Computed values

When an O atom (bonded to 2 In, 1 Ga and 1 Zn; 2.52 Å from the defect) at interstitial H (charge -1; as H on metal; nearest metals In at 1.9 Å, In at 2.2 Å, Ga at 2.9 Å, Zn at 2.9 Å and In at 3.1 Å) in amorphous In-Ga-Zn oxide (In:Ga:Zn = 10:1:1) is calculated with r2SCAN (remark: such values missed their lab check; a learned potential made the glass; usually not the lowest form at this charge), the ¹⁷O NMR quadrupolar coupling parameter C_Q is 2.79 MHz and the quadrupolar asymmetry is 0.52.
When an O atom (neighbours Ga at 1.83 Å (which has 4 O), Ga at 1.84 Å (4 O), In at 2.33 Å (4 O); 3.62 Å from the defect) at an O vacancy (charge 0; the missing O was bonded to 1 In, 1 Ga and 1 Zn; nearest metals Zn at 1.5 Å, In at 1.6 Å, Ga at 2.6 Å, Ga at 3.3 Å and In at 3.7 Å) in non-crystalline InGaZnO4 formed by cooling at 3 kelvin per picosecond is calculated with r2SCAN (remark: such values missed their lab check; a learned potential made the glass), the ¹⁷O NMR quadrupolar coupling parameter C_Q is 5.33 MHz and the quadrupolar asymmetry is 0.62.
We ran HSE06 on r2SCAN geometries on an O atom (bonded to 2 In and 2 Zn; 3.43 Å from the defect) at an O vacancy holding one H (charge +1; as H on metal; the missing O was bonded to 3 In; nearest metals In at 2.1 Å, In at 2.2 Å, In at 2.6 Å, Ga at 2.7 Å and Ga at 3.2 Å) in amorphous In-Ga-Zn oxide (In:Ga:Zn = 2:1:3) (remark: such values missed their lab check; a learned potential made the glass) and found that its ¹⁷O NMR quadrupolar coupling parameter C_Q is 1.95 MHz.
When an O atom (bonded to 2 In and 1 Ga at 1.87 to 2.16 Å) (the higher in coupling of 2 such) in a-InGaZnO (In:Ga:Zn = 3:1:1) (non-defective cell, melt-quench realization 6) is calculated with LAK on r2SCAN geometries (remark: such values missed their lab check; a learned potential made the glass), the ¹⁷O NMR quadrupolar coupling parameter C_Q is 4.78 MHz.
When an O atom (bonded to 2 Ga and 1 Zn; 2.70 Å from the defect) at interstitial H (charge +1; as a hydroxyl; nearest metals Ga at 2.3 Å, Ga at 2.8 Å, Ga at 2.9 Å, Zn at 2.9 Å and Ga at 3.1 Å) in amorphous GaZnO_x (Ga/Zn = 5/1) is calculated with HSE06 on r2SCAN geometries (remark: such values missed their lab check; a learned potential made the glass), the ¹⁷O NMR quadrupolar coupling parameter C_Q is 5.80 MHz.
When an O atom (bonded to 1 In and 2 Ga; 2.84 Å from the defect) at interstitial H (charge -1; as a hydroxyl; nearest metals Ga at 2.3 Å, Ga at 2.4 Å, In at 2.7 Å, In at 2.8 Å and In at 3.0 Å) in a-InGaZnO (In:Ga:Zn = 2:3:1) is calculated with r2SCAN (remark: such values missed their lab check; a learned potential made the glass; metals trap two of the electrons, and in HSE06 such forms are almost never as stable as charge +1; includes a lasting rearrangement of the glass), the ¹⁷O NMR quadrupolar coupling parameter C_Q is 5.13 MHz and the quadrupolar asymmetry is 0.20.
When an O atom (bonded to 1 In and 2 Ga at 1.85 to 2.27 Å) in a-InGaZnO (In:Ga:Zn = 3:2:1) (non-defective cell, melt-quench realization 7) is calculated with LAK on r2SCAN geometries (remark: such values missed their lab check; a learned potential made the glass), the ¹⁷O NMR quadrupolar coupling parameter C_Q is 2.71 MHz.
When an O atom (bonded to 2 In, 1 Ga and 1 Zn; 3.11 Å from the defect) at an O vacancy (charge 0; the missing O was bonded to 2 In and 1 Ga; nearest metals Ga at 1.6 Å, In at 1.8 Å, In at 2.5 Å, In at 3.3 Å and In at 3.5 Å) in a-InGaZnO (In:Ga:Zn = 4:1:1) is calculated with r2SCAN (remark: such values missed their lab check; a learned potential made the glass), the ¹⁷O NMR quadrupolar coupling parameter C_Q is -2.32 MHz and the quadrupolar asymmetry is 0.68.
When an O atom (bonded to 2 In and 2 Zn; 3.13 Å from the defect) at an O vacancy holding one H (charge +1; as H on metal; the missing O was bonded to 4 In; nearest metals In at 2.0 Å, In at 2.4 Å, In at 2.4 Å, In at 2.9 Å and In at 3.4 Å) in amorphous InZnO_x (In/Zn = 5/1) is calculated with LAK on r2SCAN geometries (remark: such values missed their lab check; a learned potential made the glass), the ¹⁷O NMR quadrupolar coupling parameter C_Q is -2.01 MHz.
We ran HSE06 on r2SCAN geometries on an O atom (bonded to 2 Ga and 1 Zn; 3.65 Å from the defect) at interstitial H (charge +1; as a hydroxyl; nearest metals Ga at 2.4 Å, Zn at 2.4 Å, Zn at 2.5 Å, Zn at 2.9 Å and Zn at 3.0 Å) in amorphous GaZnO_x (Ga/Zn = 1/2) (remark: such values missed their lab check; a learned potential made the glass; includes a lasting rearrangement of the glass) and found that its ¹⁷O NMR quadrupolar coupling parameter C_Q is 4.65 MHz.
We ran HSE06 on r2SCAN geometries on an O atom (bonded to 3 In and 1 Ga; 3.99 Å from the defect) at an O vacancy holding one H (charge +1; as H on metal; the missing O was bonded to 3 In and 1 Ga; nearest metals Ga at 2.0 Å, In at 2.1 Å, In at 2.2 Å, In at 2.4 Å and In at 3.6 Å) in amorphous InGaO_x (In/Ga = 3/1) (remark: such values missed their lab check; a learned potential made the glass) and found that its ¹⁷O NMR quadrupolar coupling parameter C_Q is 2.26 MHz.
We ran LAK on r2SCAN geometries on an O atom (bonded to 3 In at 2.04 to 2.09 Å) in amorphous InGaO_x (In/Ga = 2/1) (non-defective cell, melt-quench realization 8) (remark: such values missed their lab check; a learned potential made the glass) and found that its ¹⁷O NMR quadrupolar coupling parameter C_Q is 4.78 MHz.
We ran LAK on r2SCAN geometries on an O atom (bonded to 2 In and 1 Ga at 1.88 to 2.10 Å) in amorphous In-Ga-Zn oxide (In:Ga:Zn = 1:1:2) (defect-free, quenched sample 8) (remark: such values missed their lab check; a learned potential made the glass) and found that its ¹⁷O NMR quadrupolar coupling parameter C_Q is 3.59 MHz.
We ran r2SCAN with semicore states on an O atom (bonded to 4 Zn at 1.93 to 2.03 Å) in amorphous Ga-Zn oxide (Ga:Zn = 1:5) (defect-free, quenched sample 3) (remark: such values missed their lab check; a learned potential made the glass) and found that its ¹⁷O NMR quadrupolar coupling parameter C_Q is -1.96 MHz.
When an O atom (bonded to 1 In and 2 Ga; 2.76 Å from the defect) at an O vacancy (charge +2; the missing O was bonded to 1 In and 2 Ga; nearest metals Ga at 2.1 Å, Ga at 2.4 Å, In at 2.5 Å, Ga at 3.6 Å and Ga at 3.6 Å) in amorphous In-Ga oxide (In:Ga = 1:5) is calculated with HSE06 on r2SCAN geometries (remark: such values missed their lab check; a learned potential made the glass; includes a lasting rearrangement of the glass), the ¹⁷O NMR quadrupolar coupling parameter C_Q is 5.64 MHz.
We ran r2SCAN on an O atom (bonded to 3 Ga; 3.28 Å from the defect) at an O vacancy (charge +2; the missing O was bonded to 2 Ga and 1 Zn; nearest metals Zn at 2.2 Å, Ga at 2.9 Å, Ga at 3.4 Å, Ga at 3.4 Å and Zn at 3.4 Å) in amorphous GaZnO_x (Ga/Zn = 2/1) (remark: such values missed their lab check; a learned potential made the glass; includes a lasting rearrangement of the glass) and found that its ¹⁷O NMR quadrupolar coupling parameter C_Q is 6.32 MHz and its quadrupolar asymmetry is 0.29.
When an O atom (bonded to 2 In and 2 Zn at 1.95 to 2.20 Å) in amorphous In-Ga-Zn oxide (In:Ga:Zn = 2:1:2) (defect-free, quenched sample 5) is calculated with LAK on r2SCAN geometries (remark: such values missed their lab check; a learned potential made the glass), the ¹⁷O NMR quadrupolar coupling parameter C_Q is 2.40 MHz.
We ran LAK on r2SCAN geometries on an O atom (bonded to 2 Ga and 1 Zn; 3.61 Å from the defect) at an O vacancy with one H 2.4 Å away (charge -1; as H on metal; the missing O was bonded to 1 Ga and 2 Zn; the metals nearest to the vacant site are Ga at 1.4 Å, Zn at 1.6 Å, Zn at 1.7 Å, Ga at 3.3 Å and Ga at 3.4 Å) in amorphous GaZnO_x (Ga/Zn = 1/1) (remark: such values missed their lab check; a learned potential made the glass; metals trap two of the electrons) and found that its ¹⁷O NMR quadrupolar coupling parameter C_Q is 5.02 MHz.
We ran HSE06 on r2SCAN geometries on an O atom (bonded to 4 Zn; 3.61 Å from the defect) at an O vacancy holding one H (charge -1; as H on metal; the missing O was bonded to 4 Zn; nearest metals Zn at 1.7 Å, Zn at 1.8 Å, Zn at 1.9 Å, Zn at 2.1 Å and Zn at 3.2 Å) in amorphous InZnO_x (In/Zn = 1/5) (remark: such values missed their lab check; a learned potential made the glass; it may ionize in a larger cell; metals trap two of the electrons, and in HSE06 such forms are almost never as stable as charge +1) and found that its ¹⁷O NMR quadrupolar coupling parameter C_Q is 1.34 MHz.
We ran r2SCAN with semicore states on an O atom (bonded to 2 In and 2 Zn at 2.00 to 2.40 Å) in a-InGaZnO (In:Ga:Zn = 5:1:6) (non-defective cell, melt-quench realization 6) (remark: such values missed their lab check; a learned potential made the glass) and found that its ¹⁷O NMR quadrupolar coupling parameter C_Q is -1.22 MHz.
We ran r2SCAN with semicore states on an O atom (bonded to 3 Ga at 1.83 to 1.92 Å) (the lower in coupling of 2 such) in am-Ga2O3 (non-defective cell, melt-quench realization 5) (remark: such values missed their lab check; a learned potential made the glass) and found that its ¹⁷O NMR quadrupolar coupling parameter C_Q is 6.22 MHz.
We ran r2SCAN on an O atom (bonded to 2 In and 2 Zn; 3.92 Å from the defect) at an O vacancy holding two H (charge +2; as one H on metal and a hydroxyl; the missing O was bonded to 1 In and 3 Zn; nearest metals Zn at 1.9 Å, Zn at 2.0 Å, In at 2.2 Å, Zn at 2.2 Å and Zn at 2.8 Å) in amorphous In-Zn oxide (In:Zn = 1:2) (remark: such values missed their lab check; a learned potential made the glass) and found that its ¹⁷O NMR quadrupolar coupling parameter C_Q is 1.08 MHz and its quadrupolar asymmetry is 0.55.
We ran r2SCAN on an O atom (bonded to 3 Ga; 2.91 Å from the defect) at an O vacancy holding one H (charge +1; as H on metal; the missing O was bonded to 1 In, 2 Ga and 1 Zn; nearest metals Ga at 1.8 Å, Zn at 2.1 Å, Ga at 2.3 Å, In at 2.4 Å and Ga at 3.5 Å) in a-InGaZnO (In:Ga:Zn = 1:4:1) (remark: such values missed their lab check; a learned potential made the glass) and found that its ¹⁷O NMR quadrupolar coupling parameter C_Q is 6.45 MHz and its quadrupolar asymmetry is 0.17.
We ran r2SCAN on an O atom (bonded to 3 In and 1 Zn; 2.95 Å from the defect) at an O vacancy with one H 2.7 Å away (charge -1; as H on metal; the missing O was bonded to 3 In and 1 Zn; the metals nearest to the vacant site are In at 1.5 Å, In at 2.1 Å, Zn at 2.2 Å, In at 2.4 Å and In at 3.7 Å) in amorphous InZnO_x (In/Zn = 2/1) (remark: such values missed their lab check; a learned potential made the glass; it may ionize in a larger cell; metals trap two of the electrons, and in HSE06 such forms are almost never as stable as charge +1) and found that its ¹⁷O NMR quadrupolar coupling parameter C_Q is 2.50 MHz and its quadrupolar asymmetry is 0.47.
We ran LAK on r2SCAN geometries on an O atom (bonded to 1 In and 2 Ga; 2.96 Å from the defect) at an O vacancy with one H 2.5 Å away (charge -1; as H on metal; the missing O was bonded to 3 In; the metals nearest to the vacant site are In at 1.6 Å, In at 1.9 Å, In at 2.2 Å, Ga at 3.2 Å and In at 3.5 Å) in amorphous In-Ga oxide (In:Ga = 1:1) (remark: such values missed their lab check; a learned potential made the glass; metals trap two of the electrons, and in HSE06 such forms are almost never as stable as charge +1) and found that its ¹⁷O NMR quadrupolar coupling parameter C_Q is 4.47 MHz.